DFT results

Compound, Symmetry, Functional, Result, experiment
InB₄N₅, "Imm2, No. 44", HSE06, calculated bandgap 3.12 eV, -
K₄CuBr₅, "R3m, No. 160", PBEsol, volume per atom 40.4 Å^3/atom, -
LuV₂, "P6/mmm, No. 191", PBEsol, B0 114 GPa, -
Sc2O3, R-3, PBEsol, heat of formation -3.58 eV per atom, "Sc2O3 (cubic, Ia-3): formation enthalpy = -1909 kJ/mol"